Calculated properties

r²SCAN+rVV10 run on wurtzite-type AlN with scandium substituted on 50% of the cation sites, (0001) monodomain film, in-plane biaxial strain -1%, a single quasi-random Al24Sc24N48 configuration (remark: not checked against measurements) finished: clamped-film piezoelectric coefficient d33,f along the film normal = 24.04 pm/V
PBEsol run on polar orthorhombic (Pca21) HfO2 with Al on 6.25% of the cation sites and Nb on 6.25% of the cation sites, (001) film at 0% biaxial strain, one quasi-random Hf28Al2Nb2O64 cell, single domain, axis 1 the long one and 3 along the polarization as counted from fluorite (remark: not checked against measurements) finished: clamped-film piezoelectric coefficient d33,f along the film normal = -3.80 pm/V
LDA run on polar orthorhombic ZrO2 (space group 29) with cation-site Sr at 6.25% and compensating O vacancies on 3.12% of the O sublattice, Zr30Sr2O62 SQS (one configuration), (111) film, in-plane strain -2% biaxial, single domain, long axis labelled 1, polarization axis labelled 3 with its sense taken from the fluorite parent (remark: not checked against measurements; the polar phase is strongly distorted; functionals disagree widely) finished: clamped-film piezoelectric coefficient d33,f along the film normal = -2.23 pm/V
PBEsol run on Ca and Hf co-doped wurtzite GaN (8.33% and 8.33% of cation sites, respectively), (0001) monodomain film, in-plane biaxial strain -2%, a single quasi-random Ga40Ca4Hf4N48 configuration (remark: the same calculation in r2SCAN+rVV10 missed its lab check) finished: clamped-film piezoelectric coefficient d33,f along the film normal = 2.23 pm/V
r2SCAN run on wurtzite-type GaN with gadolinium substituted on 8.33% of the cation sites, (0001) monodomain film, in-plane biaxial strain -3%, a single quasi-random Ga44Gd4N48 configuration (remark: the same calculation in r2SCAN+rVV10 missed its lab check) finished: clamped-film piezoelectric coefficient d33,f along the film normal = 1.19 pm/V
r2SCAN run on wurtzite AlN with Ca on 16.7% of the cation sites and Hf on 16.7% of the cation sites, (0001) film at 0% biaxial strain, one quasi-random Al32Ca8Hf8N48 cell, single domain (remark: the same calculation in r2SCAN+rVV10 missed its lab check) finished: clamped-film piezoelectric coefficient d33,f along the film normal = 7.18 pm/V
LDA run on polar orthorhombic ZrO2 (space group 29) with cation-site Ca at 3.12% and compensating O vacancies on 1.56% of the O sublattice, Zr31CaO63 SQS (one configuration), (001) film, in-plane strain -1% biaxial, single domain, long axis labelled 1, polarization axis labelled 3 with its sense taken from the fluorite parent (remark: not checked against measurements) finished: clamped-film piezoelectric coefficient d33,f along the film normal = -3.49 pm/V
LDA run on wurtzite-type ZnO with calcium substituted on 8.33% of the cation sites, (0001) monodomain film, in-plane biaxial strain -1%, a single quasi-random Zn44Ca4O48 configuration (remark: the same calculation in r2SCAN+rVV10 missed its lab check) finished: clamped-film piezoelectric coefficient d33,f along the film normal = 5.83 pm/V